O⁻ formation from gaseous RuOBr3 by electron-induced ion-pair dissociation, leaving RuBr3⁺ | CCSD(T)//ωB97X-D3(BJ) (remark: not checked against measurements; some of this molecule's thresholds have a large triples correction; a ground state's spin is unsure) | thermodynamic threshold energy at 0 K 12.06 eV
gas-phase dissociative electron attachment e⁻ + HfCl3(NHMe) → HfCl2(NHMe)⁻ + Cl | ωB97M-V//ωB97X-D3(BJ) (remark: not checked against measurements) | thermodynamic threshold energy at 0 K 4.44 eV